Simulation summary

With GGA-PBEsol, we obtain for a Ni$_{\mathrm{Pt}}$ center (site 5 of 5) in intermetallic WPt$_{12}$Cu$_3$ (P4/mmm) (4.17% Ni substitution) an electronic density of states near the Fermi level (within about 0.4 eV) of 0.889 states/eV per atom, a DOS spin polarization near E$_F$ of -3.03 %, a net spin magnetisation per cell of 0.938 Bohr magnetons and a largest atomic spin magnetic moment of 0.527 Bohr magnetons. Calculations on W$_2$Cr$_2$CN$_3$ (P$\bar{6}$m2) with LAK yield an electronic density of states near the Fermi level (within about 0.4 eV) of 0.550 states/eV per atom. With r²SCAN+SOC, we obtain for ScHfZrAl3 (Imm2) an electronic density of states near the Fermi level (within about 0.4 eV) of 0.696 states/eV per atom. With r²SCAN, we obtain for a nanosheet of Ge$_2$S$_3$Te an electronic density of states near the Fermi level (within about 0.4 eV) of 0.200 states/eV per atom.